| formula | space group | case | method | remark | ΔH_f [eV/atom] |
|---|---|---|---|---|---|
| Sc2AgNaTe4 | P4/mmm | - | MS2 | doubtful: it includes the strain energy of another functional's geometry | -0.88 |
| WHfSe4 | Cm | - | r2SCAN+D3(BJ) | - | -0.88 |
| HgCdPbSeTe2 | Cm | - | LAK | doubtful: it includes the strain energy of another functional's geometry | -0.36 |
| platinum(IV) sulfide | P-3m1 | 2D form, number of layers: 1 | PBE | doubtful: it includes the strain energy of another functional's geometry | -0.37 |